{"formula": "adsorbate-free Si(001)-(2x1)", "case": "band of the Ge-H stretch of GeH3 bonded to Si (the higher in wavenumber of 2 such; one mode per cell) at the reacting site after the step GeH4(g) → GeH3* + H* (at the two atoms of one dimer (bare Si and bare Sn)), 2.4 nm² per periodic cell", "xc": "DFT (PBEsol)", "remark": "the product may have lower forms", "ω_harm [cm-1]": 2074}
{"formula": "beta-Ga2O3", "sg": "#12", "case": "Li–Zr defect pair (Li_Ga–Zr_Ga), charge 0, spin 1/2, on the Ga site with 4 O at a mean 1.84 Å and the Ga site with 6 O at a mean 2.00 Å, about C1 symmetry, nucleus: Ga with 6 O at 1.92 to 2.07 Å, 2.0 Å from the atom with the most spin", "xc": "PBEsol on HSE06 geometries", "remark": "the isotropic part lacks core polarization", "isotropic hf interaction constant a of ⁶⁹Ga [MHz]": -56.4, "anisotropic part (A∥ − a_iso)/2 of the ⁶⁹Ga hyperfine interaction [MHz]": -0.43}
{"formula": "m-HfO2", "case": "Sc–Si defect pair (Sc_Hf–Si_Hf), charge 0, spin 1/2, about C1 symmetry, nucleus: O with 1 O at 2.10 Å and 3 Hf at 2.10 to 2.16 Å, 2.1 Å from the atom with the most spin", "xc": "r2SCAN on HSE06 geometries", "remark": "a lower, rearranged state exists; in a test radical the isotropic part was over 25% off the all-electron value", "isotropic ¹⁷O HFCC [MHz]": -97.6, "anisotropic part b of the ¹⁷O hyperfine interaction (A∥ = a_iso + 2b) [MHz]": -73.6}
{"formula": "amorphous SiO2 with free OH at a surface density of 1.4 groups/nm²", "case": "one impact of a neutral 50 eV Ar atom, incident at 55° from the normal, on a line that passes 1.36 Å from O 3.6 Å below the top and 1.60 Å from O 4.2 Å below the top, slab at 0 K, at the moment of the greatest force on the projectile", "xc": "r2SCAN molecular dynamics", "remark": "the total energy wasn't well conserved; one trajectory, not a mean; a learned potential made the glass", "projectile kinetic energy [eV]": 16.48}
{"formula": "antipolar orthorhombic (Pbca) HfO2 with La on 12.5% of the cation sites and compensating vacancies on 3.12% of the O sites", "case": "clamped to the polar phase's (001) plane at 0% biaxial strain, in its own lowest orientation, one quasi-random Hf28La4O62 cell", "xc": "r2SCAN+rVV10", "average QTAIM atomic charge of La [e]": 2.15, "average QTAIM atomic charge of Hf [e]": 2.72, "average QTAIM atomic charge of O [e]": -1.37}
{"formula": "Cu", "sg": "#225", "case": "random distribution of Pd on the Cu sublattice, N_defects/N_sites = 25.0/100", "xc": "DFT (PBEsol)", "minimum interatomic distance r_min for Pd-Pd pairs [Å]": 2.59, "shortest Pd–Cu distance [Å]": 2.50, "minimum interatomic distance r_min for Cu-Cu pairs [Å]": 2.45}
{"formula": "distorted cubic TaN(100) without adsorbates", "case": "C atom (bonded to 3 H and N; one of 2 alike) of intact adsorbed HNMe2, adsorbate coverage of 0.65 per nm²", "xc": "r2SCAN ΔSCF on r2SCAN+rVV10 geometries", "remark": "not checked against measurements; the thin slab distorts; the surface is metastable, as it has a lower form; the slab is probably too thin, so it may be 0.4 eV off", "core-level C 1s binding-energy shift (relative to C bonded to 3 H and N in gaseous HNMe2, after adding the adsorbate-free surface's work function) [eV]": -1.11, "initial-state part of the C 1s shift (relative to C bonded to 3 H and N in gaseous HNMe2, after adding the adsorbate-free surface's work function) [eV]": 1.21, "final-state (screening) part of the C 1s shift (relative to C bonded to 3 H and N in gaseous HNMe2, after adding the adsorbate-free surface's work function) [eV]": -2.32}
{"formula": "a Ga vacancy near the interface of SiO2 on the polar faces of GaN", "case": "3.3 Å into the GaN from interface 1, the Ga face, (0001), of GaN against SiO2", "xc": "HSE06 hybrid DFT", "remark": "one site in one model; one charge is only metastable; the defect moves or rebonds away from this site; this method missed its lab check", "E(+4/+3) − EV, with EV of GaN [eV]": -0.20}
{"formula": "rock-salt SrO supercell with 1 of its 16 Sr atoms replaced by Ba", "case": "pseudocubic axes with a ≤ b ≤ c, stress-free Im-3m structure", "xc": "DFT-LDA", "remark": "the same calculation in r2SCAN+rVV10 missed its lab check", "soft-mode frequency along the a axis [cm-1]": 192, "frequency of the b-polarised soft phonon [cm-1]": 192, "frequency of the soft mode polarized along c [cm-1]": 192, "soft-mode fraction of the ionic dielectric tensor component ε_ion,aa": 0.29, "soft-mode fraction of the ionic dielectric tensor component ε_ion,bb": 0.29, "fractional soft-mode contribution to ε_ion along c": 0.29}
{"formula": "Ni(CH3CH(CH3)NC(CH3)NC(CH3)CH3) adsorbed on Al-terminated Ni2Al3(10-11)", "xc": "r2SCAN+rVV10//rev-vdW-DF2", "remark": "the same calculation in rev-vdW-DF2 missed its lab check", "reaction energy to form it from solid nickel and gaseous CH4, NH3 and H2 [eV]": 5.56}
{"formula": "c-In2O3", "case": "Mo–H defect pair (Mo_In–H_i), 6-coordinate In site, mean In–O bond length 2.19 Å, spin-only moments 1 μB (charge +3) and 2 μB (charge +2)", "xc": "HSE06 hybrid DFT", "remark": "the pair isn't bound at some charges", "(+3/+2) thermodynamic transition level above the valence band edge [eV]": 2.00, "(+3/+2) thermodynamic transition level below the conduction band edge [eV]": 0.61}
{"formula": "SiF4 adsorbed on Ge(100)-(2×1), with one OH and one H on each dimer, and every OH on the same side of the row", "case": "coverage 0.78 per nm², intact", "xc": "HSE06-D3//r2SCAN+rVV10", "remark": "not checked against measurements", "electronic adsorption energy ΔE_ads, exothermic negative [eV]": -0.59}
{"formula": "Rh(hfac)(CO)2 on the Rh(100) surface", "case": "hfac: hexafluoroacetylacetonate", "xc": "detailed balance with unit sticking on r2SCAN+rVV10//rev-vdW-DF2", "remark": "the same calculation in rev-vdW-DF2 missed its lab check on binding energies", "log10(k_des/s⁻¹) at 200 °C": -36.0, "log10(k_des/s⁻¹) at 300 °C": -26.3, "log10(k_des/s⁻¹) at 400 °C": -19.5}
{"formula": "Hf", "sg": "P63/mmc", "case": "Ta on Hf's site", "xc": "r2SCAN meta-GGA", "remark": "not checked against measurements", "solution energy of Ta relative to bulk Ta [eV]": 0.62}
{"formula": "amorphous oxide with a metal composition of In:Ga:Zn = 5:1:6", "case": "In atom (bonded to 6 O; 2.89 Å from the defect) at two interstitial H from a split H2 (charge 0; as one H on metal and a hydroxyl; the metals nearest to either H are Zn at 1.7 Å, Zn at 1.8 Å, In at 2.7 Å, Zn at 2.7 Å and Zn at 2.7 Å)", "xc": "HSE06 on r2SCAN geometries", "remark": "such values missed their lab check, which had only other elements; a learned potential made the glass", "indium-115 quadrupolar coupling C_Q [MHz]": -145}
{"formula": "uncovered Ru(0001) substrate", "case": "one impact of a neutral 25 eV F atom, impacting along the normal, in-plane distances 0.77 Å from the uppermost Ru and 1.30 Å from an Ru 2.0 Å below the top, at 0 K", "xc": "r2SCAN molecular dynamics", "remark": "one trajectory, not a mean", "final kinetic energy of the remaining atoms after 129 fs [eV]": 4.70, "final ΔE_pot (t = 129 fs) [eV]": 5.14, "energy lost to the surrounding solid (modeled as damping) by the end of the simulation at 129 fs [eV]": 0.36}
{"formula": "TiC", "sg": "#225", "case": "La in solid solution, chemical-potential range limited by precipitation of the pure elements or by vacancies forming spontaneously, without other compounds as competing phases", "xc": "r2SCAN meta-GGA", "remark": "this method missed its lab check; this route is in doubt", "equilibrium Ea for Ti-vacancy-assisted diffusion from the ground-state site, Ti-rich [eV]": 6.71, "equilibrium Ea for Ti-vacancy-assisted diffusion from the ground-state site, C-rich [eV]": 5.91}
{"formula": "the reaction SiH3CH3* → CH3* + SiH3* on Si-terminated tetragonal WSi2(112) precovered with 14.5 Si per nm²", "case": "1.24 nm² cell", "xc": "harmonic transition-state theory on r2SCAN+rVV10//rev-vdW-DF2", "remark": "the same calculation in rev-vdW-DF2 missed its lab check on clean surfaces' barriers; the surface itself rearranges; the layer rearranges into a lower form than its reference; the search may have missed a lower arrangement of the layer", "base-10 logarithm of the reactive sticking coefficient at 300 °C": -14.3}
{"formula": "gaseous LaCl3(NHMe2)", "case": "name: trichloro(dimethylamine)lanthanum", "xc": "binary-encounter-Bethe (BEB) theory on G0W0 levels//ωB97X-D3(BJ)", "remark": "not checked against measurements", "Maxwellian electron-impact ionization rate coefficient at Te = 2 eV [m³/s]": 6.1e-16, "Maxwellian electron-impact ionization rate coefficient at Te = 3 eV [m³/s]": 5.3e-15, "Maxwellian electron-impact ionization rate coefficient at Te = 5 eV [m³/s]": 3.5e-14, "Maxwellian electron-impact ionization rate coefficient at Te = 10 eV [m³/s]": 1.8e-13}
{"formula": "RuSi", "sg": "#221", "case": "Ag diffusing by the vacancy mechanism, Si-site substitutional–vacancy pair, vacancy also on the Si site", "xc": "r2SCAN meta-GGA", "remark": "this method missed its lab check; may not be converged with the cell's size", "activation energy for diffusion with a frozen-in vacancy concentration [eV]": 2.70}
{"formula": "unsaturated bond on a Ge atom bonded to three other Ge atoms, close to the interface of Al2O3 on Ge(001)", "case": "0.6 Å into the Ge from interface 2, the lower (001) face of Ge against Al2O3, total charge 0, reaction: among the atoms of Ge• + HCl, a step that breaks O-Al, Al-Cl, O-H and Al-Cl and forms Ge-Cl, Ge-H and Al-O", "xc": "RPBE", "remark": "one path at one site in one model; a more direct path may be much lower; more than one step, with one saddle converged; not checked against measurements", "transition-state energy relative to the isolated neutral dangling bond and gas-phase HCl [eV]": 2.46}
{"formula": "the aqueous equilibrium [Cu(H2O)6]²⁺ + C5H8NO2⁻ ⇌ [Cu(C5H8NO2)(H2O)3]⁺ + 3 H2O", "case": "ligand, in any protonation state: L-prolinate", "xc": "PBE0-D3(BJ)/SMD//B3LYP-D4 with 12 explicit outer waters", "remark": "the same calculation in ωB97M-V/SMD missed its lab check; the method's mean absolute error on like measurements is 3.3 log units", "log K for binding at 25 °C": 15.0}
{"formula": "monoclinic ZrO2", "sg": "P21/c", "case": "Si on Zr's site next to Ti on Zr's site, charge -1, spin 1/2, about C1 symmetry, nucleus: Zr with 7 O at 2.07 to 2.25 Å, 3.37 Å from the atom with the most spin", "xc": "PBEsol on HSE06 geometries", "∫(ρ↑ − ρ↓) dV over the atom's Voronoi cell [electrons]": 0.006}
{"formula": "ordered ZnSe0.25S0.75", "sg": "#215", "case": "substitutional Bi on the Zn site (Bi_Zn), alloy with ordered site occupancies", "xc": "r2SCAN with HSE06 band edges + a polaron self-interaction correction", "zero-phonon line (ZPL) for hole capture at q = 0 [eV]": 2.08, "structural relaxation energy after a defect of charge 0 captures a hole [eV]": 0.57, "average vibrational quantum for hole capture by a center of charge 0 [meV]": 19, "S (Huang–Rhys, lower bound) for h⁺ capture at q = 0": 30.8, "classical nonradiative hole-trapping barrier (defect charge 0 before capture) [eV]": 0.99, "PL band width W(300 K) for hole capture by the 0 state [eV]": 0.41}